- NiTa2O6 (nickel tantalate) (No. 65): PET-OMat-S (machine-learned potential) (remark: not the ground state) compression modulus 183 GPa
- YCuC (No. 131): GGA-PBEsol wavenumber of the lowest-lying optical phonon at the Brillouin zone centre (negative if imaginary) 73.30 cm^-1
- Ag2MnSiS4 (No. 121), ++− spin pattern: LDA net magnetic moment μ 0.21 μB/atom
- W2Fe3P (No. 194): PET-OMat-S (machine-learned potential) (remark: without LO-TO splitting) maximum zone-center phonon frequency (no LO-TO splitting) 445 cm^-1
- BaLiSi (P63/mmc), on the lattice of BaZnSi: HSE12 calculated bandgap energy 0.00 eV
- Cd2ZnS3 (No. 156): revPBE0 calculated direct gap E_g,dir 3.128 eV
- Nb2IrAl5 (No. 12): PET-OMat-S (machine-learned potential) (remark: without LO-TO splitting) maximum zone-center phonon frequency (no LO-TO splitting) 385 cm^-1
- Sc4RuNi2Zn (No. 166): MACE-MPA-0 (machine-learned potential) elastic stiffness constant C44 50.48 GPa, Poisson's ratio (Voigt–Reuss–Hill average) 0.299, aggregate compressional wave velocity V_P 5.327 km/s, transverse sound velocity v_t of the polycrystalline aggregate 2.851 km/s, Debye characteristic temperature from elastic data 370.2 K
- NaLiCuF6 (No. 149): r²SCAN electronic density of states near the Fermi level (within about 0.4 eV) 0.313 states/eV per atom, degree of spin polarisation around E_F 97.81 %, largest atomic spin magnetic moment 0.591 Bohr magnetons
- Ba2Bi2O7 (No. 12): GGA-PBEsol formation energy per atom -1.60 eV atom⁻¹
- PbHgS2 (No. 123): GGA-PBEsol (remark: without LO-TO splitting) maximum zone-center phonon frequency (no LO-TO splitting) 195 cm^-1
- Si2Te3 (silicon sesquitelluride) (No. 162), under +1.5% shear between [1-100] and [11-20]: OFR2 electronic density of states near the Fermi level (within about 0.2 eV) 0.372 states/eV per atom